DFT results

orthorhombic Bi3In3La2 (space group Pmmm, #47) by r²SCAN+rVV10 => maximum ρλ over the transport axes 26.8 ×10⁻¹⁶ Ω m²
tetragonal Al5CoCr (space group P4/mmm, #123) by r²SCAN => maximum ρλ over the transport axes 18.6 ×10⁻¹⁶ Ω m², spin polarization P of the electric current 24 %
Cr2Pd4Pt3 (space group C2/m) by r²SCAN => maximum ρλ over the transport axes 14.6 ×10⁻¹⁶ Ω m²
orthorhombic PtGd (space group Pnma, #62) by r²SCAN => maximum ρλ over the transport axes 23.7 ×10⁻¹⁶ Ω m², spin polarization P of the electric current 2 %
monoclinic Cu3Pd4Hf2 (space group C2/m, #12) by r²SCAN => maximum ρλ over the transport axes 23.7 ×10⁻¹⁶ Ω m²
hexagonal GaPtMn (space group P-62m, #189) by r²SCAN => maximum ρλ over the transport axes 18.5 ×10⁻¹⁶ Ω m², spin polarization P of the electric current 65 %
hexagonal In6YLa (space group P-6m2, #187) by r²SCAN => maximum ρλ over the transport axes 29.2 ×10⁻¹⁶ Ω m²
GdMo2Al4 (space group I4/mmm) by r²SCAN => maximum ρλ over the transport axes 23.8 ×10⁻¹⁶ Ω m², spin polarization P of the electric current -7 %
hexagonal GaZnCr4N2 (space group P-6m2, #187) by r²SCAN => maximum ρλ over the transport axes 53.0 ×10⁻¹⁶ Ω m²
tetragonal Zn2Pd2Mg (space group P4/mbm, #127) by r²SCAN => maximum ρλ over the transport axes 11.7 ×10⁻¹⁶ Ω m²
tetragonal InZn2Ca5 (space group I4/mcm, #140) by r²SCAN => maximum ρλ over the transport axes 33.0 ×10⁻¹⁶ Ω m², spin polarization P of the electric current -28 %
tetragonal ordered SrCu2Sn1.5Ge0.5 (space group P-4m2, #115) by r²SCAN => maximum ρλ over the transport axes 22.5 ×10⁻¹⁶ Ω m²
monoclinic UPd2Tl2S4 (space group C2/m, #12) by r²SCAN => maximum ρλ over the transport axes 351 ×10⁻¹⁶ Ω m²
tetragonal Zn2NiTi (space group I4/mmm, #139) by r²SCAN => maximum ρλ over the transport axes 20.2 ×10⁻¹⁶ Ω m²
orthorhombic CoWP (space group Pnma, #62) by r²SCAN => maximum ρλ over the transport axes 43.9 ×10⁻¹⁶ Ω m²
monoclinic Ir6MnTi5 (space group P2/m, #10) by r²SCAN => maximum ρλ over the transport axes 24.0 ×10⁻¹⁶ Ω m²
hexagonal ordered Zr0.5Ti0.5As (space group P6_3mc, #186) by r²SCAN => maximum ρλ over the transport axes 36.3 ×10⁻¹⁶ Ω m²
tetragonal Ag6ScSi2 (space group P4/mmm, #123) by r²SCAN => maximum ρλ over the transport axes 15.0 ×10⁻¹⁶ Ω m²
Mg2AlSi2 (space group P4/mbm) by r²SCAN => maximum ρλ over the transport axes 15.4 ×10⁻¹⁶ Ω m²
monoclinic Cu3Ca6Ge5 (space group Cm, #8) by r²SCAN => maximum ρλ over the transport axes 239 ×10⁻¹⁶ Ω m²
orthorhombic TaTiB (space group Cmcm, #63) by r²SCAN => maximum ρλ over the transport axes 23.3 ×10⁻¹⁶ Ω m², spin polarization P of the electric current 21 %
monoclinic RhCoMn2As2 (space group Pm, #6) by r²SCAN => maximum ρλ over the transport axes 44.1 ×10⁻¹⁶ Ω m², spin polarization P of the electric current 29 %
Pt2Cu5Ga (space group Pbam) by r²SCAN => maximum ρλ over the transport axes 16.1 ×10⁻¹⁶ Ω m²
rhombohedral Al4Zr3C6 (space group R-3m, #166) by r²SCAN => maximum ρλ over the transport axes 253 ×10⁻¹⁶ Ω m²